Simulation summary

## rock-salt strontium oxide (space group #225)
rigid-ion Morse (force field) results
shear modulus (VRH average): 41.56 GPa
Hill-averaged Young's modulus: 105.5 GPa
elastic stiffness constant C11: 171.5 GPa
elastic stiffness constant C12: 28.42 GPa
elastic stiffness constant C44: 28.41 GPa
experiment: shear modulus 58.7 GPa, Young's modulus 143 GPa (cubic, 293 K, polycrystal average from single-crystal data), C11 173 GPa (NaCl type, single crystal, 298 K, adiabatic), C12 45 GPa (NaCl type, single crystal, 298 K, adiabatic), C44 59 GPa (rock salt, single crystal)

## ordered Hf0.5Zr0.5 (space group #187)
PET-OMat-S (machine-learned potential) results
shear modulus (VRH average): 48.05 GPa
Hill-averaged Young's modulus: 123.8 GPa
elastic stiffness constant C11: 161.9 GPa
elastic stiffness constant C12: 63.00 GPa
elastic stiffness constant C13: 60.20 GPa
elastic stiffness constant C33: 188.2 GPa

## ordered In0.5Al0.5N (space group #156)
PET-MAD-S 1.6 (machine-learned potential) results
shear modulus (VRH average): 83.53 GPa
Hill-averaged Young's modulus: 215.4 GPa
elastic stiffness constant C11: 283.1 GPa
elastic stiffness constant C12: 115.4 GPa
elastic stiffness constant C13: 96.80 GPa
elastic stiffness constant C33: 353.9 GPa

## Zn2Hg2S2TeSe (space group Pm)
PET-OMat-S (machine-learned potential) results
shear modulus (VRH average): 19.01 GPa
Hill-averaged Young's modulus: 50.47 GPa

## TiCuBi (space group #194)
SevenNet-l3i5 (machine-learned potential) results
remark: doubtful: it relaxed to a cell whose proportions differ from the given one's by over 8%
shear modulus (VRH average): 8.46 GPa
Hill-averaged Young's modulus: 24.69 GPa
elastic stiffness constant C11: 111.4 GPa
elastic stiffness constant C12: 109.6 GPa
elastic stiffness constant C13: 83.92 GPa
elastic stiffness constant C33: 131.2 GPa

## Pb3C2Ge (space group #119)
PET-MAD-S 1.6 (machine-learned potential) results
shear modulus (VRH average): 28.08 GPa
Hill-averaged Young's modulus: 73.28 GPa
elastic stiffness constant C11: 100.8 GPa
elastic stiffness constant C12: 38.51 GPa
elastic stiffness constant C13: 49.12 GPa
elastic stiffness constant C33: 87.99 GPa

## Y2ScAlO6 (space group #148)
MACE-MPA-0 (machine-learned potential) results
shear modulus (VRH average): 75.00 GPa
Hill-averaged Young's modulus: 191.5 GPa
elastic stiffness constant C11: 312.9 GPa
elastic stiffness constant C12: 131.9 GPa
elastic stiffness constant C13: 49.55 GPa
elastic stiffness constant C33: 235.5 GPa

## ordered InP0.75As0.25 (space group #8)
PET-OMat-S (machine-learned potential) results
shear modulus (VRH average): 29.57 GPa
Hill-averaged Young's modulus: 75.25 GPa
Poisson's ratio (Voigt–Reuss–Hill average): 0.273
hardness (Vickers, empirical estimate): 4.465 GPa
longitudinal wave velocity of the polycrystalline aggregate: 4.446 km s⁻¹
polycrystalline transverse sound velocity: 2.486 km s⁻¹

## GaAl5N6 (space group #6)
PET-OMAD-S (machine-learned potential) results
shear modulus (VRH average): 112.1 GPa
Hill-averaged Young's modulus: 281.6 GPa
Poisson's ratio (Voigt–Reuss–Hill average): 0.256
hardness (Vickers, empirical estimate): 16.92 GPa
longitudinal wave velocity of the polycrystalline aggregate: 9.542 km s⁻¹
polycrystalline transverse sound velocity: 5.464 km s⁻¹

## magnesium germanium arsenide (space group #122)
PET-OMAD-S (machine-learned potential) results
shear modulus (VRH average): 24.57 GPa
Hill-averaged Young's modulus: 64.14 GPa
elastic stiffness constant C11: 82.31 GPa
elastic stiffness constant C12: 45.53 GPa
elastic stiffness constant C13: 43.42 GPa
elastic stiffness constant C33: 68.18 GPa

## zinc-blende cadmium oxide
revPBE results
shear modulus (VRH average): 19.11 GPa
Hill-averaged Young's modulus: 53.33 GPa
elastic stiffness constant C11: 96.36 GPa
elastic stiffness constant C12: 78.88 GPa
elastic stiffness constant C44: 32.04 GPa

## RuFe3Si4 (space group #146)
PBEsol results
shear modulus (VRH average): 133.7 GPa
Hill-averaged Young's modulus: 337.2 GPa
elastic stiffness constant C11: 412.6 GPa
elastic stiffness constant C12: 142.8 GPa
elastic stiffness constant C13: 140.5 GPa
elastic stiffness constant C33: 445.8 GPa

## Cu2InGaO4 (space group P-3m1)
MACE-MPA-0 (machine-learned potential) results
shear modulus (VRH average): 43.82 GPa
Hill-averaged Young's modulus: 118.1 GPa
elastic stiffness constant C11: 176.9 GPa
elastic stiffness constant C12: 83.60 GPa
elastic stiffness constant C13: 87.22 GPa
elastic stiffness constant C33: 336.8 GPa

## ordered CdS0.25Te0.75 (space group #25)
SevenNet-l3i5 (machine-learned potential) results
shear modulus (VRH average): 13.03 GPa
Hill-averaged Young's modulus: 34.98 GPa
Poisson's ratio (Voigt–Reuss–Hill average): 0.343
longitudinal wave velocity of the polycrystalline aggregate: 3.190 km s⁻¹
polycrystalline transverse sound velocity: 1.561 km s⁻¹
Debye temperature (elastic): 161.8 K

## InGa3Se4 (space group P3m1)
PET-OMAD-S+D3(BJ) (machine-learned potential) results
shear modulus (VRH average): 22.35 GPa
Hill-averaged Young's modulus: 56.26 GPa
elastic stiffness constant C11: 88.44 GPa
elastic stiffness constant C12: 30.37 GPa
elastic stiffness constant C13: 15.82 GPa
elastic stiffness constant C33: 59.64 GPa

## Mg5ZnSe6 (space group #65)
MACE-MPA-0 (machine-learned potential) results
shear modulus (VRH average): 40.82 GPa
Hill-averaged Young's modulus: 100.8 GPa
Poisson's ratio (Voigt–Reuss–Hill average): 0.234
longitudinal wave velocity of the polycrystalline aggregate: 5.146 km s⁻¹
polycrystalline transverse sound velocity: 3.033 km s⁻¹
Debye temperature (elastic): 365.0 K